{"compound": "monoclinic HfO2(-111) fluorinated to 18.3 F atoms/nm²", "system": "Zr atom (bonded to 4 N, and to 2 F of the surface) of intact adsorbed Zr(NMe2)4, coverage 0.76 per nm²", "method": "r²SCAN on r²SCAN+rVV10 geometries", "remark": "the surface is metastable, as it has a lower form; a bond of the surface opens", "Bader atomic charge q(Zr) in the electronic ground state [e]": 2.39, "Bader charge on Zr in the core-hole state, including the charge of the hole [e]": 2.29, "gain in QTAIM electron population of the adsorbate due to the core hole (exaggerates the charge transfer)": 0.19}
{"compound": "alpha-Al2O3", "space_group": "R-3c", "system": "C on Al's site next to a vacancy of O, net spin 0 μB at charge +1 and 1 μB at charge 0, in a metastable form at charge +1", "method": "DD-r²SCAN", "remark": "it has rearranged away from the named sites; one charge is never the lowest (negative U); such values missed their lab check", "vertical optical emission energy, conduction band to defect, charge +1 before capture [eV]": 3.34, "optical ionization energy (vertical) for electron detrapping from charge 0 [eV]": 7.13, "Eem for hole capture at q = 0 (vertical, if radiative) [eV]": 3.02, "vertical valence-band-to-defect transition energy, initial charge +1 [eV]": 6.81}